Computed values

formula & symmetry & theory & result \\
\hline
Sc4S3 & Cmmm & DFT-r2SCAN & ε″ (interband, 3 eV) 4.3; ε″ (interband, 5 eV) 4.8 \\
AlInZr$_{4}$ & C2/m & DFT-r2SCAN & ε″ (interband, 0.5 eV) 57; ε″ (interband, 0.75 eV) 42; ε″ (interband, 1 eV) 40; ε″ (interband, 1.25 eV) 31; ε″ (interband, 1.5 eV) 27; ε″ (interband, 2 eV) 20 \\
Pt$_{3}$Ca$_{2}$Ge$_{2}$ & C2/m & DFT-r2SCAN & ε″ (interband, 3 eV) 11; ε″ (interband, 5 eV) 6.6 \\
ZnNi$_{2}$Y$_{6}$ & Immm & DFT-r2SCAN & ε″ (interband, 3 eV) 11; ε″ (interband, 5 eV) 4.8 \\
RhCo$_{2}$Zr$_{3}$ & P4/mmm & DFT-r2SCAN & ε″ (interband, 3 eV) 17; ε″ (interband, 5 eV) 13 \\
Sc2MgPt & P4/mmm & DFT-r2SCAN & ε″ (interband, 0.5 eV) 102; ε″ (interband, 0.75 eV) 37; ε″ (interband, 1 eV) 24; ε″ (interband, 1.25 eV) 18; ε″ (interband, 1.5 eV) 14; ε″ (interband, 2 eV) 13 \\
NbHf$_{2}$C$_{3}$ & Pnma & DFT-r2SCAN & ε″ (interband, 0.5 eV) 58; ε″ (interband, 0.75 eV) 20; ε″ (interband, 1 eV) 11; ε″ (interband, 1.25 eV) 7.8; ε″ (interband, 1.5 eV) 6.6; ε″ (interband, 2 eV) 7.5 \\
NiSrBa$_{3}$ & Pm$\bar{3}$m & DFT-r2SCAN & ε″ (interband, 3 eV) 4.2; ε″ (interband, 5 eV) 1.7 \\
Pd$_{3}$BBi & Pm$\bar{3}$m & DFT-r2SCAN & ε″ (interband, 3 eV) 19; ε″ (interband, 5 eV) 8.6 \\
Al$_{7}$Cu$_{2}$Mg$_{3}$ & R$\bar{3}$m & DFT-r2SCAN & ε″ (interband, 0.5 eV) 124; ε″ (interband, 0.75 eV) 80; ε″ (interband, 1 eV) 60; ε″ (interband, 1.25 eV) 61; ε″ (interband, 1.5 eV) 54; ε″ (interband, 2 eV) 32 \\
SnRh$_{2}$La$_{6}$ & C2/m & DFT-r2SCAN & ε″ (interband, 0.5 eV) 63; ε″ (interband, 0.75 eV) 53; ε″ (interband, 1 eV) 40; ε″ (interband, 1.25 eV) 27; ε″ (interband, 1.5 eV) 24; ε″ (interband, 2 eV) 21 \\
GaInPt$_{2}$ & Pmmn & DFT-r2SCAN & ε″ (interband, 3 eV) 12; ε″ (interband, 5 eV) 8.1 \\
Zr$_{4}$SiC$_{2}$ & Cmcm & DFT-r2SCAN & ε″ (interband, 0.5 eV) 40; ε″ (interband, 0.75 eV) 24; ε″ (interband, 1 eV) 25; ε″ (interband, 1.25 eV) 21; ε″ (interband, 1.5 eV) 16; ε″ (interband, 2 eV) 15 \\
Pd5TlSb & P4/mmm & DFT-r2SCAN & ε″ (interband, 3 eV) 9.5; ε″ (interband, 5 eV) 5.1 \\
Ga$_{4}$Rh$_{5}$Zr & P4/mmm & DFT-r2SCAN & ε″ (interband, 3 eV) 13; ε″ (interband, 5 eV) 7.7 \\
ZnRh$_{2}$Fe & Fm$\bar{3}$m & DFT-r2SCAN & ε″ (interband, 0.5 eV) 20; ε″ (interband, 0.75 eV) 11; ε″ (interband, 1 eV) 11; ε″ (interband, 1.25 eV) 28; ε″ (interband, 1.5 eV) 34; ε″ (interband, 2 eV) 35 \\